{"compound": "hydroxylated m-HfO2(001) with 7.6 bridging OH/nm²", "system": "band of the O-H stretch of weakly hydrogen-bonded OH bonded to two Hf (one mode per cell) at the reacting site before the step O-H* + O-MoO2Cl* → (O)2MoO2* + HCl (earlier: MoO2Cl2 binds at O-H and loses Cl as HCl), A_cell = 1.1 nm²", "method": "rev-vdW-DF2", "average interatomic distance in the bonds that stretch [angstrom]": 0.975}
{"compound": "(101) surface of α-cristobalite SiO2 with 4.9 Q³ silanols/nm²", "system": "band of the O-H stretch of OH bonded to Si (one mode per cell) at the reacting site before the step O-SiMe3* + HfCl4 → O-HfCl3* + SiMe3Cl (earlier: SiMe3(NMe2) binds at O-H and loses NMe2 as HNMe2), A_cell = 1.6 nm²", "method": "PBEsol", "average interatomic distance in the bonds that stretch [angstrom]": 0.975}
{"compound": "hydroxylated α-Al2O3(0001) surface with 15.3 bridging OH groups per nm²", "system": "band of the O-H stretch of OH bonded to two Al (the higher in wavenumber of 2 such; 2 modes per cell) at the reacting site before the step O-H* + HfBr4 → O-HfBr3* + HBr, A_cell = 1.4 nm²", "method": "r²SCAN+rVV10", "average interatomic distance in the bonds that stretch [angstrom]": 0.957, "interatomic force constant along the bond axis, from the Cartesian Hessian [eV/Å²]": 51.1}
{"compound": "otherwise H-terminated Si(111)", "system": "band of the Si-H stretch of SiH bonded to three Si (one mode per cell) at the reacting site after the step SiH2Cl2(g) → SiH2Cl* + Cl* (at two neighbouring top atoms (bare Si and bare Si)), A_cell = 1.2 nm²", "method": "PBEsol", "remark": "the product may have lower forms", "average interatomic distance in the bonds that stretch [angstrom]": 1.505}
{"compound": "(10-10) surface of β-Si3N4 bearing 4.5 NH2 and 4.5 NH per square nanometer", "system": "band of the Si-N stretch of NH2 bonded to Si (3 modes per cell), A_cell = 1.3 nm²", "method": "rev-vdW-DF2", "average interatomic distance in the bonds that stretch [angstrom]": 1.742}
{"compound": "bare Rh(111)", "system": "band of the C-H stretch of CH bonded to two C and Ru (5 modes per cell) at the reacting site after the step RuCp2 → Ru(C5H5)* + C5H5*, 1.0 nm² cell", "method": "rev-vdW-DF2", "remark": "the product may have lower forms", "average interatomic distance in the bonds that stretch [angstrom]": 1.089}
{"compound": "pristine Mo(110) slab", "system": "band of the C-H stretch of CH2 bonded to C and two Mo (the lower in wavenumber of 2 such; one mode per cell) at the reacting site after the step Et* → CH2=CH2* + H* (earlier: Et is adsorbed alone), A_cell = 1.1 nm²", "method": "PBEsol", "remark": "the product may have lower forms", "average interatomic distance in the bonds that stretch [angstrom]": 1.145}
{"compound": "bare amorphous InGaZnO4", "system": "band of the symmetric Zn-O stretch of O bonded to Al and two Zn (one mode per cell) at the reacting site after the step AlMe2* → AlMe* + Me* (earlier: AlMe3 monomer dissociates at its bond to Me), A_cell = 1.2 nm²", "method": "r²SCAN+rVV10", "remark": "one small patch, and a learned potential made the glass; the product may have lower forms", "average interatomic distance in the bonds that stretch [angstrom]": 1.934, "interatomic force constant along the bond axis, from the Cartesian Hessian [eV/Å²]": 7.7}
{"compound": "fully passivated Ge(100)-2×1 with one SH on each dimer atom along one side of the row and one H on each along the other", "system": "band of the S-H stretch of weakly hydrogen-bonded SH bonded to Ge (the lower in wavenumber of 2 such; one mode per cell) at the reacting site after the step S-H* + Hf(NMe2)4 → S-Hf(NMe2)3* + HNMe2, A_cell = 1.3 nm²", "method": "rev-vdW-DF2", "remark": "the product may have lower forms", "average interatomic distance in the bonds that stretch [angstrom]": 1.371}
{"compound": "pristine Ru(0001) slab", "system": "band of the symmetric C-H stretch of CH2 bonded to N and Ru (mixed with the symmetric C-H stretch of CH3 bonded to N; one mode per cell) at the reacting site after the step NMe2* → MeN=CH2* + H* (earlier: NMe2 is adsorbed alone), A_cell = 1.0 nm²", "method": "r²SCAN+rVV10", "remark": "the product may have lower forms", "average interatomic distance in the bonds that stretch [angstrom]": 1.100, "interatomic force constant along the bond axis, from the Cartesian Hessian [eV/Å²]": 27.9, "weight of the assigned motion in the band [%]": 75}
{"compound": "pristine Al(111) slab", "system": "band of the Al-N stretch of N bonded to Al and two C (mixed with the symmetric N-C stretch of CH3 bonded to N; one mode per cell) at the reacting site after the step SiMe3(NMe2) → SiMe3* + NMe2*, A_cell = 1.1 nm²", "method": "r²SCAN+rVV10", "remark": "the product may have lower forms", "average interatomic distance in the bonds that stretch [angstrom]": 1.845, "interatomic force constant along the bond axis, from the Cartesian Hessian [eV/Å²]": 14.0, "weight of the assigned motion in the band [%]": 62}
{"compound": "Ir(111), with a quarter layer of O in fcc hollows (2×2)", "system": "band of the antisymmetric Ir-O stretch of O bonded to two Ir and Ru (one mode per cell) at the reacting site after the step RuCp2 → Ru(C5H5)* + C5H5*, 1.0 nm² cell", "method": "r²SCAN+rVV10", "remark": "the product may have lower forms", "average interatomic distance in the bonds that stretch [angstrom]": 2.101, "interatomic force constant along the bond axis, from the Cartesian Hessian [eV/Å²]": 4.2}
{"compound": "bare beta-Ga2O3 (010)", "system": "band of the symmetric Si-C stretch of CH3 bonded to Si (one mode per cell) at the reacting site after the step SiMe3(NMe2) → SiMe3* + NMe2*, A_cell = 1.4 nm²", "method": "PBEsol", "remark": "the product may have lower forms", "average interatomic distance in the bonds that stretch [angstrom]": 1.871}
{"compound": "TiN(111), with a full layer of NH in the places of the next N", "system": "band of the antisymmetric Ti-N stretch of N bonded to Mo and three Ti (mixed with the antisymmetric Ti-N stretch of NH bonded to three Ti; Mo-Cl stretch of Cl bonded to Mo; one mode per cell) at the reacting site after the step N-H* + MoO2Cl2 → N-MoO2Cl* + HCl, 0.9 nm² cell", "method": "PBEsol", "remark": "an idealized termination; the product may have lower forms", "average interatomic distance in the bonds that stretch [angstrom]": 2.108}
{"compound": "W(110), with half a layer of O in threefold hollows (2×1)", "system": "band of the antisymmetric W-O stretch of O bonded to Si and three W (the lower in wavenumber of 2 such; one mode per cell) at the reacting site after the step SiMe3(NMe2) → SiMe3* + NMe2*, 1.1 nm² cell", "method": "PBEsol", "remark": "the product may have lower forms", "average interatomic distance in the bonds that stretch [angstrom]": 2.257}
{"compound": "MgO(111) covered with bridging OH at 13.1 per square nanometre", "system": "band of the O-H stretch of weakly hydrogen-bonded OH bonded to Hf and three Mg (the higher in wavenumber of 2 such; one mode per cell) at the reacting site after the step O-H* + Hf(NMe2)4 → O-Hf(NMe2)3* + HNMe2, A_cell = 0.9 nm²", "method": "r²SCAN+rVV10", "remark": "the product may have lower forms", "average interatomic distance in the bonds that stretch [angstrom]": 0.963, "interatomic force constant along the bond axis, from the Cartesian Hessian [eV/Å²]": 48.4, "H···O hydrogen-bond length [angstrom]": 2.50}
{"compound": "bare monoclinic ZrO2(-111)", "system": "band of the antisymmetric Si-C stretch of CH3 bonded to Si (mixed with the rock of CH3 bonded to Si; 2 modes per cell) at the reacting site after the step SiMe3(NMe2) → SiMe3* + NMe2*, 1.3 nm² cell", "method": "r²SCAN+rVV10", "remark": "the product may have lower forms", "average interatomic distance in the bonds that stretch [angstrom]": 1.867, "interatomic force constant along the bond axis, from the Cartesian Hessian [eV/Å²]": 14.8, "weight of the assigned motion in the band [%]": 53}
{"compound": "AlN(10-10) with 1 ML OH atop surface Al and 1 ML H atop surface N (one per site)", "system": "band of the O-H stretch of weakly hydrogen-bonded OH bonded to Al and Mo (one mode per cell) at the reacting site after the step O-H* + MoO2Cl2 → O-MoO2Cl* + HCl, A_cell = 0.9 nm²", "method": "rev-vdW-DF2", "remark": "the product may have lower forms", "average interatomic distance in the bonds that stretch [angstrom]": 0.980}